1. Mg₂MnHgTe₄ (space group P3m1): r2SCAN+rVV10 (remark: not the ground state) formation energy per atom -0.68 eV per atom
2. K3AgZn2Se4 (space group Cm): HSE06 (remark: doubtful: it includes the strain energy of another functional's geometry) formation energy per atom -0.94 eV per atom
3. Ru2Ir2Co (space group Immm): optB88-vdW (remark: doubtful: it includes the strain energy of another functional's geometry) formation energy per atom 0.04 eV per atom
4. Au3AlRh2S6 (space group C2/m): rSCAN (remark: doubtful: it includes the strain energy of another functional's geometry) formation energy per atom -0.65 eV per atom
5. Hg3ZnS2Se2 (space group Cmm2): rSCAN (remark: doubtful: it includes the strain energy of another functional's geometry) formation energy per atom -0.38 eV per atom
6. Ba3La (space group P-6m2): PBEsol formation energy per atom 0.11 eV per atom
7. Hf₅Ag (space group P4/mmm): TM formation energy per atom 0.00 eV per atom
8. Zn3Zr2TiN6 (space group P31m): r2SCAN formation energy per atom -1.08 eV per atom
9. GeSi₉ (space group R3m): LDA (remark: doubtful: it includes the strain energy of another functional's geometry) formation energy per atom 0.01 eV per atom
10. SnC2N2O2 (space group P-1): rev-vdW-DF2 (remark: doubtful: it includes the strain energy of another functional's geometry) formation energy per atom -0.55 eV per atom
11. Mg2SiS4 (space group Fd-3m): AM05 (remark: doubtful: it includes the strain energy of another functional's geometry) formation energy per atom -0.96 eV per atom
12. Sc₂PdCu (space group P4/mmm): HSE06 formation energy per atom -0.66 eV per atom